DFT results

| Formula | Space group | Case | Theory | Remark | Activation energy for diffusion with a frozen-in vacancy concentration [eV] |
|---|---|---|---|---|---|
| TaB<sub>2</sub> | P6/mmm, no. 191 | vacancy-assisted yttrium migration, Ta-site substitutional–vacancy pair, vacancy also on the Ta site | DFT (r2SCAN) | this method missed its lab check; the ideal crystal is unstable in this method | 6.22 |
| NiAl | Pm-3m, no. 221 | vacancy-assisted osmium migration, Os substituting for Al together with an Al vacancy as the initial state, whose lowest-energy solute-vacancy complex places Os on an Ni site | DFT (r2SCAN) | this method missed its lab check; a lower, disordered structure isn't counted; an upper bound | 1.88 |
| ZrB2 | P6/mmm | Mn migration by the vacancy mechanism, on Zr's site, paired with a vacancy of Zr | optB86b-vdW on r2SCAN geometries | the same calculation in r2SCAN missed its lab check; may not be converged with the cell's size | 4.87 |
| ScAl | Pm-3m, no. 221 | vacancy-assisted germanium migration, Al-site substitutional–vacancy pair, vacancy also on the Al site | PBEsol on r2SCAN geometries | the same calculation in r2SCAN missed its lab check; the whole cell distorts, so it may depend on the cell's size; an upper bound | 2.35 |
| TaN | P-62m, no. 189 | vacancy-assisted zirconium migration, Ta-site substitutional–vacancy pair, vacancy also on the Ta site | PBEsol on r2SCAN geometries | the same calculation in r2SCAN missed its lab check; may not be converged with the cell's size | 3.86 |
| HfN | Fm-3m, no. 225 | vacancy-assisted magnesium migration, Hf-site substitutional–vacancy pair, vacancy also on the Hf site | PBEsol on r2SCAN geometries | the same calculation in r2SCAN missed its lab check | 4.52 |
| V<sub>2</sub>AlC | P6<sub>3</sub>/mmc, no. 194 | vacancy-assisted calcium migration, Al-site substitutional–vacancy pair, vacancy also on the Al site | optB86b-vdW on r2SCAN geometries | the same calculation in r2SCAN missed its lab check; an upper bound | 0.59 |
| IrO<sub>2</sub> | P4<sub>2</sub>/mnm, no. 136 | vacancy-assisted titanium migration, Ir-site substitutional–vacancy pair, vacancy also on the Ir site | RPBE on r2SCAN geometries | the same calculation in r2SCAN missed its lab check; a lower path may be missing | 4.04 |
| Mo<sub>3</sub>Si | Pm-3n, no. 223 | vacancy-assisted gold migration, Mo-site substitutional–vacancy pair, vacancy also on the Mo site | optB86b-vdW on r2SCAN geometries | the same calculation in r2SCAN missed its lab check; an upper bound | 1.46 |
| Al3Sc | Pm-3m | Bi migration by the vacancy mechanism, on Al's site, paired with a vacancy of Al | PBEsol on r2SCAN geometries | the same calculation in r2SCAN missed its lab check | 0.58 |
| ZrC | Fm-3m, no. 225 | vacancy-assisted antimony migration, Zr-site substitutional–vacancy pair, vacancy also on the Zr site | DFT (r2SCAN) | this method missed its lab check; a lower path may be missing | 2.70 |
| Ta<sub>2</sub>C | P-3m1, no. 164 | vacancy-assisted magnesium migration, Ta-site substitutional–vacancy pair, vacancy also on the Ta site | optB86b-vdW on r2SCAN geometries | the same calculation in r2SCAN missed its lab check | 2.78 |
| TiSi2 | Cmcm | Mn migration by the vacancy mechanism, on Ti's site, paired with a vacancy of Ti, axes a < c < b | RPBE on r2SCAN geometries | the same calculation in r2SCAN missed its lab check; an upper bound | 4.14 |
| RuSi | Pm-3m, no. 221 | vacancy-assisted vanadium migration, Ru-site substitutional–vacancy pair, vacancy also on the Ru site | RPBE on r2SCAN geometries | the same calculation in r2SCAN missed its lab check; an upper bound | 3.06 |
| Ni<sub>3</sub>Si | Pm-3m, no. 221 | vacancy-assisted palladium migration, Ni-site substitutional–vacancy pair, vacancy also on the Ni site | optB86b-vdW on r2SCAN geometries | the same calculation in r2SCAN missed its lab check; an upper bound | 0.93 |
| OsAl | Pm-3m, no. 221 | vacancy-assisted tin migration, Al-site substitutional–vacancy pair, vacancy also on the Al site | optB86b-vdW on r2SCAN geometries | the same calculation in r2SCAN missed its lab check; an upper bound | 3.33 |